Simulation summary

crystal; space group; functional; remark; mixing energy relative to ZrMo2O8 and HfMo2O8 in the Pmn21 structure [meV/atom]
HfZrMo4O16; Pm; TM; doubtful: it includes the strain energy of another functional's geometry; 0.058